Formula  Symmetry  System  Theory  Remark  Result
Ge3S5Se  Cm, monoclinic  +3% biaxial strain parallel to (001), zero out-of-plane strain  DSH  -  calculated direct band gap 1.401 eV
AsGaInSb  P21/m, monoclinic  at the lattice parameters of InGaPSb  DFT-PBEsol  -  calculated band gap 0.00 eV
NiZnTe  F-43m  -  DFT-HSE06  doubtful: it includes the strain energy of another functional's geometry  formation energy per atom -0.31 eV per atom
alpha-O  -  at p = 3 GPa  r2SCAN+D3(BJ)  without LO-TO splitting  highest-frequency Γ mode without LO–TO splitting 1646 cm^-1